formula & symmetry & case & theory & result \\
\hline
Zr2CoNiPb2 & P-4m2, No. 115 & - & MACE-MPA-0 (machine-learned potential) & bulk modulus 123 GPa \\
BaSr3SeTe3 & Amm2 & +2% biaxial strain in the (010) plane, other dimensions held & PET-OMAD-S (machine-learned potential) & strain energy 7.810 meV per atom; average in-plane stress (tensile positive) 1.657 GPa \\